{"formula": "ZnSrP", "sg": "C2/m", "xc": "PET-OMat-S (machine-learned potential)", "lowest zone-center optical phonon frequency (negative if imaginary) [cm-1]": 91.51}
{"formula": "Ta2SiGe3", "sg": "P3m1", "xc": "DFT-r2SCAN", "lowest zone-center optical phonon frequency (negative if imaginary) [cm-1]": -28.75}
{"formula": "Al3As2Sb", "sg": "P3m1", "xc": "DFT-r2SCAN", "lowest zone-center optical phonon frequency (negative if imaginary) [cm-1]": 39.84, "direction-averaged lattice contribution to the thermal conductivity at room temperature [W/mK]": 35.18, "basal-plane (⊥ c) lattice thermal conductivity at room temperature [W/mK]": 43.08, "direction-averaged lattice contribution to the thermal conductivity at room temperature with every element isotopically pure [W/mK]": 35.57}
{"formula": "MgGa2TiO6", "sg": "R3", "case": "on the lattice of MgAl2TiO6", "xc": "DFT-r2SCAN", "lowest zone-center optical phonon frequency (negative if imaginary) [cm-1]": 184.8}
{"formula": "Nb3TaAsP3", "sg": "Pmm2", "xc": "PET-OMat-S (machine-learned potential)", "lowest zone-center optical phonon frequency (negative if imaginary) [cm-1]": 80.27}
{"formula": "Zn2MgAs2", "sg": "P-3m1", "case": "lattice fixed to that of MgZn2P2", "xc": "SevenNet-l3i5 (machine-learned potential)", "lowest zone-center optical phonon frequency (negative if imaginary) [cm-1]": 64.68}
{"formula": "In4GeO8", "sg": "C2/m", "xc": "DFT-r2SCAN", "lowest zone-center optical phonon frequency (negative if imaginary) [cm-1]": 46.74, "one-third of the trace of the high-frequency dielectric tensor": 4.150, "mean long-wavelength refractive index": 2.037}
{"formula": "In2CdMg9", "sg": "P-3m1", "xc": "MACE-MPA-0 (machine-learned potential)", "lowest zone-center optical phonon frequency (negative if imaginary) [cm-1]": 62.39}
{"formula": "Pb2HfGeO8", "sg": "Cmmm", "xc": "DFT-r2SCAN", "lowest zone-center optical phonon frequency (negative if imaginary) [cm-1]": 70.91, "direction-averaged lattice contribution to the thermal conductivity at room temperature [W/mK]": 10.83, "direction-averaged lattice contribution to the thermal conductivity at room temperature with every element isotopically pure [W/mK]": 10.88}
{"formula": "CuNi2Ru", "sg": "P-6m2", "case": "biaxial ε∥ = -0.5%, (11-20) plane", "xc": "PET-OMat-S (machine-learned potential)", "lowest zone-center optical phonon frequency (negative if imaginary) [cm-1]": 95.53}
{"formula": "V5Zn", "sg": "Cmmm", "xc": "DFT-PBEsol", "lowest zone-center optical phonon frequency (negative if imaginary) [cm-1]": 131.3, "e-ph coupling constant": 0.838, "electron mean free path (EMFP) at room temperature [nm]": 1.933}
{"formula": "K4H2ClBr", "sg": "P2/m", "case": "P = 2 GPa", "xc": "r2SCAN+D3(BJ)", "lowest zone-center optical phonon frequency (negative if imaginary) [cm-1]": 53.92, "one-third of the trace of the high-frequency dielectric tensor": 2.567, "mean long-wavelength refractive index": 1.602}
{"formula": "Cu2AgNi2Pd", "sg": "Cmmm", "xc": "MACE-MPA-0 (machine-learned potential)", "lowest zone-center optical phonon frequency (negative if imaginary) [cm-1]": -70.29}
{"formula": "Zr2As", "sg": "P-62m", "xc": "DFT-HSE06", "lowest zone-center optical phonon frequency (negative if imaginary) [cm-1]": 85.60}
{"formula": "HgMg5O6", "sg": "P-3m1", "xc": "DFT-PBEsol", "lowest zone-center optical phonon frequency (negative if imaginary) [cm-1]": 21.21, "one-third of the trace of the high-frequency dielectric tensor": 4.334, "mean long-wavelength refractive index": 2.082}
{"formula": "HgCd3S2Se2", "sg": "R3m", "xc": "DFT-r2SCAN", "lowest zone-center optical phonon frequency (negative if imaginary) [cm-1]": 20.73}